Simulation summary

Formula, Case, Method, Remark, Shift in adsorption energy vs. the clean surface (positive if weaker) [eV]
Mo(CH2CHCHCH2)3 adsorbed on Mo(110) precovered with 11.4 H per nm², 1.75 nm² cell, RPBE//rev-vdW-DF2, the same calculation in rev-vdW-DF2 missed its lab check on clean surfaces; an adsorbed state may be short-lived, 3.56
adsorbed SiH3SiH2 on Rh(211) with preadsorbed Si at 3.7 atoms/nm², surface cell area 1.07 nm², rev-vdW-DF2, this method missed its lab check on clean surfaces; a bond is so stretched that an adsorbate may be little more than its pieces; a pose with a barely broken bond is lower; an adsorbed state may be short-lived; the clean surface was searched harder than the layer, 0.14
SiH3SiHSiH3 adsorbed on Si-terminated tetragonal MoSi2(112) precovered with 2.4 (CH3)3CN per nm², surface cell area 1.65 nm², RPBE//rev-vdW-DF2, "the same calculation in rev-vdW-DF2 missed its lab check on clean surfaces; the layer rearranges into a higher form than its reference, and a lower one may exist; the clean surface's cell may differ in width", 1.23
adsorbed SiHCl3 on the Co/Si-terminated (100) surface of CoSi at a cyclopentadienyl precoverage of 1.9 nm⁻², surface cell area 1.56 nm², rev-vdW-DF2, this method missed its lab check on clean surfaces; a pose with a barely broken bond is lower; an adsorbed state may be short-lived; it may split as it lands; the clean surface's cell may differ in width; it binds differently on the clean surface, 0.50